[WC] rhombohedral WTiCN in R3m, rhombohedral: mean density of states in a window of roughly ±0.2 eV centred on E_F = 0.335 states/eV per atom, mean Fermi velocity ⟨v_F⟩ = 6.226 10⁵ m/s
[r²SCAN+D3(BJ)] HfZrNb2N4 in P3m1 (remark: doubtful: it includes the strain energy of another functional's geometry): ΔH_f = -1.22 eV atom⁻¹
[DFT (r2SCAN)] cubic PdCs2H6 in Fm-3m, cubic: conduction-band effective mass = 0.95 m_0
[PBEsol+D3(BJ)] monoclinic C6H18Si2Se in C2/c, monoclinic: computed minimum direct energy gap = 4.489 eV